Calculated properties

At the DFT-r2SCAN level, tetragonal TiSrF4 (I41/amd, No. 141) shows a ΔHf of -3.7 eV atom⁻¹.